{"compound": "a-In-Ga-O (cation ratio In:Ga = 1:2)", "system": "O atom (bonded to 1 In and 2 Ga; 3.40 Å from the defect) at an O vacancy holding one H (charge -1; as H on metal; the missing O was bonded to 2 In and 1 Ga; nearest metals In at 1.9 Å, In at 1.9 Å, Ga at 1.9 Å, In at 3.3 Å and Ga at 3.5 Å)", "method": "r²SCAN", "remark": "not checked against measurements; a learned potential made the glass; metals trap two of the electrons, and in HSE06 such forms are almost never as stable as charge +1; without the cell's charged background, about 0.2 eV higher per unit of positive charge; with the core hole its sign may differ", "initial-state O 1s binding-energy shift (relative to its element's mean in the defect-free film) [eV]": -0.53, "initial-state O 1s binding-energy shift (relative to the same atom without the defect) [eV]": -0.46}
{"compound": "hexagonal La2O3", "space_group": "P-3m1", "system": "F on O's site next to Si on La's site, charge 0, on the O site with 4 La at 2.37 to 2.45 Å, atom: Si with 3 O at 1.72 to 1.82 Å, part of the defect", "method": "r²SCAN ΔSCF", "remark": "such values missed their lab check; the frozen core may make Si's shifts 10 to 20% too large", "core-level Si 2p binding-energy shift (relative to Si on La's site at charge +1) [eV]": -1.60, "initial-state part of the Si 2p shift (relative to Si on La's site at charge +1) [eV]": -1.01, "final-state (screening) part of the Si 2p shift (relative to Si on La's site at charge +1) [eV]": -0.59}
{"compound": "1L Ga2Se2Te (α-In2Se3 prototype, bottom→top Se-Ga-Se-Ga-Te)", "system": "relaxed from a polar starting structure with the fourfold-coordinated metal at the bottom and the sixfold-coordinated one on top", "method": "GGA-PBEsol", "remark": "not checked against measurements", "lattice constant [Å]": 3.887}
{"compound": "a-In-Ga-O (cation ratio In:Ga = 1:1)", "system": "O atom (bonded to 3 Ga; 3.75 Å from the defect) at interstitial H (charge -1; as a hydroxyl; nearest metals Ga at 2.3 Å, In at 2.6 Å, In at 2.7 Å, Ga at 2.7 Å and Ga at 2.7 Å)", "method": "HSE06 on r²SCAN geometries", "remark": "such values missed their lab check; a learned potential made the glass; metals trap two of the electrons, and in HSE06 such forms are almost never as stable as charge +1; includes a lasting rearrangement of the glass", "quadrupole coupling C_Q of ¹⁷O [MHz]": 5.44}
{"compound": "otherwise H-covered Si(001)-2×1 with rebonded SB steps", "system": "reaction SbH3(g) → SbH2* + H* (dissociative adsorption) at the two atoms of the upper terrace's last dimer (bare Si and bare Si), 4.73 nm² cell", "method": "HSE06-D3(BJ)//r²SCAN+rVV10", "remark": "not checked against measurements", "adsorption energy before reaction (negative if bound) [eV]": -0.46, "reaction energy (from the separated reactants to the product) [eV]": -2.75}
{"compound": "InAlP2", "space_group": "P-4m2", "system": "vanadium (V, which isn't a vacancy) on In's site", "method": "DD-RSH-CAM", "remark": "this method missed its lab check on levels", "zero phonon line (hole capture at charge -1) [eV]": 1.57, "relaxation energy (hole capture at charge -1) [eV]": 0.26, "mean phonon energy (hole capture at charge -1) [meV]": 36, "lower bound on the Huang Rhys factor (hole capture at charge -1)": 7.1, "classical barrier to nonradiative capture (hole capture at charge -1) [eV]": 1.66, "emission peak if radiative (hole capture at charge -1) [eV]": 1.31}
{"compound": "alpha-quartz SiO2", "space_group": "P3221", "system": "S on O's site next to Zr on Si's site, charge +1, spin 1/2, about C1 symmetry, nucleus: O with 2 Si at 1.60 to 1.62 Å, 3.05 Å from the atom with the most spin, the higher in isotropic coupling's size of 2 such", "method": "r²SCAN on HSE06 geometries", "remark": "in a test radical the isotropic part was over 25% off the all-electron value", "isotropic ¹⁷O hyperfine coupling a [MHz]": -3.33, "axial ¹⁷O hyperfine coupling b (A∥ = a + 2b) [MHz]": -4.99}
{"compound": "SiH3CH3 adsorbed on Si-terminated IrSi(011) (axes b < a < c) precovered with 5.1 F per nm²", "system": "1.57 nm² cell", "method": "rev-vdW-DF2", "remark": "it may split as it lands", "shortest bond from adsorbate H to surface Ir [Å]": 1.85, "C-H bond length within the adsorbate [Å]": 1.10, "C-Si bond length within the adsorbate [Å]": 1.86, "longest Si-H bond length within the adsorbate [Å]": 1.59}
{"compound": "a shorted capacitor of tetragonal (P42/nmc) HfO2 (100) between Ta-ended TaN(111) electrodes", "system": "8 cation planes thick, clamped to the polar phase's lattice, pseudocubic indices, fourfold axis in the plane along the polar phase's long axis, rock-salt TaN strained to fit the film, abrupt single-domain model", "method": "spin-polarized r²SCAN+rVV10 on geometries relaxed without spin", "remark": "not checked against measurements; an electrode reconstructed; an electrode reconstructed in the reference capacitor", "energy relative to the same capacitor with a polar film [meV per formula unit]": 116}
{"compound": "CH2CO* → CHCO* + H* on Cu(111)", "method": "harmonic transition-state theory on rev-vdW-DF2", "remark": "this method missed its lab check on barriers", "log10 of the forward rate constant in s⁻¹ (200 °C)": 4.2, "log10 of the forward rate constant in s⁻¹ (300 °C)": 5.7, "log10 of the forward rate constant in s⁻¹ (400 °C)": 6.8, "log10 of the backward rate constant in s⁻¹ (300 °C, per site at unit coverages)": 4.7, "log10 of the reaction probability per collision from the gas (300 °C)": -6.9}
{"compound": "bare ZnS(110) of the F4̄3m zinc-blende polymorph", "system": "etch step CF3I(g) → CF3 (on 1 S) + I (on 1 Zn) (CF3I breaking its C-I bond), A = 1.22 nm² per surface cell", "method": "r²SCAN+rVV10", "Bader charge of the reacting Zn atom at the transition state [e]": 0.93, "Bader charge of the reacting S atom at the transition state [e]": -0.79, "Bader charge of the reacting C atom at the transition state [e]": 2.11, "Bader charge of the reacting I atom at the transition state [e]": -0.29}
{"compound": "gaseous ZnEt2(NCMe)", "system": "name: (acetonitrile)diethylzinc", "method": "binary-encounter-Bethe (BEB) theory on Hartree-Fock orbitals with an ωB97M-V threshold", "remark": "this method missed its lab check", "peak total electron-impact ionization cross section [Å²]": 20.7}
{"compound": "gas-phase ion-pair formation e⁻ + Cu(nacnac)(PF3) → Cu(nacnac)⁺ + PF3⁻ + e⁻", "system": "nacnac: N,N'-dimethyl-2,4-pentanediiminato", "method": "B2GP-PLYP-D3(BJ)//ωB97X-D3(BJ)", "remark": "not checked against measurements; spin-contaminated", "thermochemical threshold energy at 0 K [eV]": 8.65}
{"compound": "initially adsorbate-free W(110) slab with H added at an areal density of 7.1 nm⁻²", "system": "recoil ejection of W from the surface, outward kick perpendicular to the surface on the W atom (10 W-W plus 3 W-H surface bonds, 1.07 Å below the top atom), 0.85 nm² supercell at 0 K", "method": "r²SCAN molecular dynamics", "remark": "this method missed its lab check on differences between elements' cohesive energies; the free atom's calculated spin isn't the real one's; it probably has to squeeze past another atom; from the kinematics of one elastic head-on hit from behind, so not a sputtering threshold", "minimum He ion energy to give the threshold recoil [eV]": 131, "minimum Ne ion energy to give the threshold recoil [eV]": 30.6, "minimum Ar ion energy to give the threshold recoil [eV]": 18.6, "minimum Kr ion energy to give the threshold recoil [eV]": 12.7, "minimum Xe ion energy to give the threshold recoil [eV]": 11.2, "minimum electron energy to give the threshold recoil [keV]": 582}
{"compound": "Hf2Si2O5N2 (amorphous)", "system": "reaction Hf-N + HCl → Hf-Cl + H-N of one molecule with one Hf-N bond, at one 2.55 Å bond picked as typical, with the attacked Hf bonded to 3 N and 3 O, and the leaving N to 2 Si and 2 Hf at angles of 94°, 97° and 132° to the bond", "method": "PBE0-D3(BJ) on r²SCAN+rVV10 geometries", "remark": "the same calculation in r2SCAN+rVV10 missed its lab check on reaction energies; a learned potential made the glass; other bonds change too; the search is unsure in glasses with a metal; the molecule falls apart with no barrier; the attacked bond doesn't fully break; includes a lasting rearrangement of the glass", "reaction energy (from the free gas and the empty glass, negative if favourable) [eV]": -0.25}
{"compound": "Si-H oxidation in Si(SiH3)2F-H by ethaneperoxoic acid with HF in water (Si cluster model)", "system": "stepwise oxidation by 1 molar preassociated etchant with 3 added explicit waters", "method": "ωB97M-V/SMD//B3LYP-D4", "remark": "this method missed its lab check; in ωB97M-V/SMD it lies below a neighboring minimum, so is no barrier from that side", "Gibbs energy of the first transition state relative to the separated reactants (Si-O forms and H transfer, 25 °C) [kJ/mol]": 32.9}
{"compound": "a-In–Ga–Zn–O with cation ratio In:Ga:Zn = 2:1:2", "system": "Ga atom (bonded to 4 O; 3.39 Å from the defect) at an O vacancy holding one H (charge +1; as H on metal; the missing O was bonded to 2 Ga and 1 Zn; nearest metals Ga at 1.7 Å, Zn at 2.1 Å, Ga at 2.8 Å, Zn at 2.9 Å and In at 3.4 Å)", "method": "LAK on r²SCAN geometries", "remark": "such values missed their lab check; a learned potential made the glass; includes a lasting rearrangement of the glass", "quadrupole coupling C_Q of ⁷¹Ga [MHz]": -16.4}
{"compound": "rhombohedral BaTiO3", "space_group": "R3m", "system": "Li on Ti's site", "method": "r²SCAN", "remark": "this charge state isn't settled", "local moment on the Li atom (charge 0, in its PAW sphere) [μB]": 0.00}
{"compound": "4H-SiC", "space_group": "P63mc", "system": "C on Si's site next to Sc on Si's site, 4H polytype, charge -1, C1 symmetry", "method": "RPBE at r²SCAN's lattice", "mean distance from C to 2 C neighbours (for the defect's C, 96-site cell, one k-point) [Å]": 1.616}
{"compound": "cobalt (Co)", "space_group": "P63/mmc", "system": "(20-21) slab, non-reconstructed, misoriented from (10-10), terraces capped by a narrowly spaced plane pair, energetically preferred edge termination at the PBEsol level, its lowest-coordination site being Co with 8 nearest neighbors", "lab value": "Co (Fm-3m): mean surface energy 1.95 J/m² (solid-vapour, near melting point)", "method": "LDA on rescaled PBEsol geometries", "remark": "not checked against measurements", "surface energy [J/m²]": 3.12}
{"compound": "wurtzite GaN", "space_group": "P63mc", "system": "In on Ga's site next to a vacancy of Ga, charge 0, spin 3/2, about Cs symmetry, nucleus: N with 3 Ga at 1.94 Å, with the most spin", "method": "r²SCAN on HSE06 geometries", "quadrupole coupling eQVzz/h of ¹⁴N [MHz]": 3.54, "net spin on the atom (in its Voronoi cell) [electrons]": 0.769}
{"compound": "unpassivated IrO2(110) surface", "system": "etch step *OH + *OH → *O + H2O(g) (H2O forming from OH and a neighbouring OH; once the site has reacted with 2 HCl), A = 1.20 nm² per surface cell", "method": "rev-vdW-DF2//r²SCAN+rVV10", "remark": "not checked against measurements; a better way to the gas may need less; a structure isn't fully relaxed; its electronic state is in doubt; the initial surface may have a lower form", "overall barrier (largest rise from any state to a later one, desorption included) [eV]": 3.29}
{"compound": "a-In-Zn-O (cation ratio In:Zn = 2:1)", "system": "O atom (bonded to 3 In; 2.83 Å from the defect) at interstitial H (charge -1; as H on metal; nearest metals Zn at 1.9 Å, In at 2.0 Å, Zn at 2.1 Å, Zn at 2.8 Å and In at 3.3 Å)", "method": "r²SCAN", "remark": "such values missed their lab check; a learned potential made the glass; usually not the lowest form at this charge", "quadrupole coupling C_Q of ¹⁷O [MHz]": 3.61, "field-gradient asymmetry η": 0.41}
{"compound": "diamond-cubic Ge", "space_group": "Fd-3m", "system": "Hg on Ge's site, at the measured lattice, charge -1, spin 1/2, about Cs symmetry, nucleus: Ge with 3 Ge at 2.42 to 2.44 Å and 1 Hg at 2.59 Å, with the most spin", "method": "PBEsol on HSE06 geometries", "remark": "probably depends on the cell's size; sensitive to the k-mesh; the isotropic part lacks core polarization", "isotropic ⁷³Ge hyperfine coupling a [MHz]": -24.9, "axial ⁷³Ge hyperfine coupling b (A∥ = a + 2b) [MHz]": -7.24}
{"compound": "parallel bilayer of GaSe with its upper layer shifted 5/12 of the cell's long diagonal from AbbA AbbA stacking", "system": "at +4% biaxial strain, sites lettered from the bottom, anions in capitals, AbbA BccB is at 1/3", "method": "r²SCAN+rVV10", "remark": "not checked against measurements", "energy relative to AbbA BccB stacking [meV per unit cell]": 10.05, "interlayer spacing between the facing atomic planes [Å]": 3.295, "electrostatic potential step (vacuum above minus below) [mV]": -5.8}
{"compound": "gas-phase addition of NH3 to W((CH3)3CN)2(N(CH3)2)2 giving W((CH3)3CNH)((CH3)3CN)(N(CH3)2)2(NH2)", "method": "ωB97X-D3(BJ)", "H-N distance (broken bond, in the product) [Å]": 3.84, "H-N Mayer bond order (broken bond, in the product)": 0.00, "W-N distance (new bond in the product) [Å]": 1.98, "W-N Mayer bond order (new bond in the product)": 1.23, "H-N distance (new bond in the product) [Å]": 1.01, "H-N Mayer bond order (new bond in the product)": 0.92}
{"compound": "substitutional Mg at the Al site of the Σ5 (310)[001] symmetric tilt grain boundary in CsCl-type RhAl", "system": "one solute per 0.84 nm² of boundary area", "method": "RPBE", "remark": "not checked against measurements", "Rice-Wang change in the work of separation per solute atom (negative if embrittling) (solute left where the cleavage finds it) [eV]": 0.06}
{"compound": "RhO(CH2CHCH2)* → Rh(CH2CHCH2)* + O* on Rh(100)", "method": "RPBE//rev-vdW-DF2", "activation barrier from the adsorbed reactant [eV]": 0.03}
{"compound": "reaction chd* → cyclo[CH2CHCHCHCHCH]* + H* on Si/Ti-terminated Ti5Si3(0001)", "system": "chd: 1,3-cyclohexadiene", "method": "rev-vdW-DF2", "remark": "this method missed its lab check; the program warned about an electronic state", "activation barrier from the adsorbed reactant [eV]": 0.77, "energy of the transition state relative to the gas-phase reactant [eV]": -1.80}
{"compound": "Aurivillius-phase SrBi2Ta2O9", "space_group": "Cmc21", "system": "interstitial F", "method": "G0W0@r²SCAN + r²SCAN relaxation energies", "remark": "a lower state may be missing; the host's gap is unsure; the carriers probably lie mostly on the host's atoms; the guest may have taken a host atom's site; not converged with the cell's size; not checked against measurements", "transition level above valence band (+4/+3) [eV]": 0.80}
{"compound": "the aqueous conversion of [TaO(C6H5O7)(OH)2]²⁻ (distorted octahedral, singlet, ligand bound by 1 alcohol O and 2 carboxyl O, protonated at carboxyl O) to [Ta(C6H5O7)(OH)4]²⁻ (octahedral, singlet, ligand bound by 1 alcohol O and 1 carboxyl O, protonated at carboxyl O)", "system": "balanced by liquid water; ligand, in any protonation state: citrate", "method": "LC-ωPBE-D3(BJ)/SMD//B3LYP-D4 with no outer waters", "remark": "not checked against measurements", "standard Gibbs energy change at 25 °C [kJ/mol]": 31.7}
{"compound": "Sc(Me-amd)3 adsorbed on Al/Sc-terminated Al3Sc(111) precovered with 6.9 CH3 per nm²", "system": "2.03 nm² cell, Me-amd: N,N'-dimethylacetamidinate", "method": "optB88-vdW//rev-vdW-DF2", "remark": "a rough estimate, and no saddle; the path's top lies elsewhere", "energy to press the molecule through the layer, relative to the gas [eV]": 0.87}